With PET-MAD-S 1.6 (machine-learned potential), we obtain for orthorhombic Zn3AgRh2 (space group Cmmm) a formation energy of -0.4 eV per atom.
Calculations on monoclinic NiPt2TiZr2 (space group P2_1/m) with DFT-HSE06 (remark: doubtful: it includes the strain energy of another functional's geometry) yield a formation energy of -0.9 eV per atom.
Calculations on BaSbAsO6 (space group P312) with MACE-MPA-0 (machine-learned potential) yield a shear modulus (Hill average) of 47.10 GPa, a Young's modulus (Hill average) of 120.8 GPa, an elastic constant C11 of 221.6 GPa, an elastic constant C12 of 94.44 GPa, an elastic constant C13 of 40.84 GPa and an elastic constant C33 of 109.2 GPa.
Calculations on tetragonal GaAlSr2Ba4O2 (space group I4/mmm) with DFT (LDA) yield a density of states within about 0.4 eV of the Fermi level of 0.661 states/eV per atom.
Calculations on orthorhombic NiRh2 (space group Pmmn) with DFT-PBEsol yield a bulk modulus of 266 GPa.
Calculations on LuIn8As9 (space group Cm) (middle pair) with DFT-HSE06 yield a calculated widest gap near the Fermi level of 0.853 eV, a calculated gap between filled and empty levels of 0.853 eV and an interaction energy of the pair (negative for attraction) of -0.029 eV.
With MS0, we obtain for a neutral W vacancy (V_W) (site 2 of 5) in triclinic MoW5Ta2N8 (space group P1) (relative to the pure elements, supercell of 32 atoms) (remark: doubtful: it includes the strain energy of another functional's geometry) a formation energy of -2.4 eV.
Calculations on neutral Sr on the Sn site (Sr_Sn) in trigonal Sn3Zn6Sr2 (space group P31m) (relative to the pure elements, supercell of 33 atoms) with DFT-r2SCAN (remark: doubtful: it includes the strain energy of another functional's geometry) yield a formation energy of 1.3 eV.
With DFT-r2SCAN, we obtain for the orthorhombic Al2PdTi3(100) surface (space group Cmmm) (t_film = 7.6 Å) a density of states within about 0.2 eV of the Fermi level of 1.171 states/eV per atom.
With DFT-PBEsol, we obtain for monoclinic Cd4S3Te (space group Cm) a formation energy of -0.5 eV per atom.
Calculations on the tetragonal VTiO4(110) surface (space group I4_1md) (t_film = 11.4 Å) with LDA+U (remark: doubtful: it includes the strain energy of another functional's geometry) yield a surface energy of 1.1 J/m².
Calculations on a (010) thin film of Mo3Ti (film thickness ~9 Å, {110}-oriented with respect to the parent cubic axes, Ta in place of the outermost Ti) with DFT-HSE06 yield a work function of 4.7 eV.
Calculations on orthorhombic AlPt4Sc2Ge (space group Amm2) with DFT-PBEsol yield a density of states within about 0.2 eV of the Fermi level of 0.274 states/eV per atom, a shear modulus (Hill average) of 62.45 GPa, a Young's modulus (Hill average) of 166.9 GPa, a Poisson's ratio (Hill average) of 0.336, a longitudinal speed of sound in a polycrystal of 4.519 km/s and a transverse speed of sound in a polycrystal of 2.244 km/s.
Calculations on monoclinic In2AsPS4Se4 (space group C2) with PET-OMat-S+D3(BJ) (machine-learned potential) yield an energy of mixing from InPS2Se2 and InAsS2Se2 in the C2 structure of 1.026 meV/atom.
Calculations on an As-on-N substitution (As_N) (site 5 of 8) in monoclinic Al7InN8 (space group Pm) (1/16 substitution) with DFT-PBEsol yield a substitution energy of 5.3 eV.
Calculations on a neutral Ag vacancy (V_Ag) (site 4 of 5) in tetragonal Cu4Ag5 (space group I4mm) (in the silver-rich limit, using a cell of 36 atoms) with PET-OMat-S (machine-learned potential) yield a formation energy of 0.8 eV.